monoclinic AgO(001) surface, 10.7 Å thick film / DFT-PBE / surface energy: 0.86 J m⁻²
NiBi2TiS6 [R3], Ge substituting for Bi (site 2 of 2), 1 in 8 / DFT-PBE (remark: not the ground state; doubtful: the moment doesn't fit the electron count, so bands are partly filled on this k-mesh) / net spin magnetic moment per cell: 7.109 μB / highest spin magnetic moment among all atomic sites: 1.096 μB
tetragonal Li2ClF(110) surface [P4/mmm], 11.8 Å thick film / HSE06+D3(BJ) / EA: 0.99 eV
trigonal ReNbSi [P31m] / AM05 / DOS near E_F (about ±0.4 eV): 0.588 states/eV per atom
trigonal ZnBeO2(11-20) surface [P3m1], 5.9 Å thick film / SevenNet-l3i5 (machine-learned potential) / surface energy: 0.46 J m⁻²
pyrite-type ZnSe2(110) surface [Pa-3], 8.8 Å thick film / PBE0@PBE / ionization energy: 6.16 eV
monoclinic SiGeN2O [P2_1] / HSE06@PBE / calculated largest E_g near the Fermi energy: 5.451 eV / calculated gap between the highest occupied and lowest unoccupied levels: 5.451 eV
trigonal CdGeN2(11-20) surface [P3m1], 9.8 Å thick film / WC (remark: doubtful: the gap is so narrow that the bands may be crossed or inverted) / calculated minimum direct band gap: 0.208 eV
BaMn2P2 [I4/mmm], Se substituting for P, 1 in 10 / hybrid DFT (HSE06) / net spin magnetic moment per cell: 29.61 μB / highest spin magnetic moment among all atomic sites: 3.292 μB
triclinic Sb2WO6 [P-1] / DFT-PBEsol / lattice parameter a: 7.427 Å / b: 7.466 Å / c lattice constant: 10.27 Å
HfTiS4 [Pc] / DFT (r2SCAN) / lattice parameter a: 6.002 Å / b: 6.188 Å / c lattice constant: 6.241 Å
rock-salt SnP [Fm-3m], Cd substituting for Sn, 1 in 16 / DFT-PBEsol / lattice parameter a: 5.502 Å / average bond length at the dopant site (6 nearest neighbors): 2.757 Å / change in average atomic volume: -0.706 %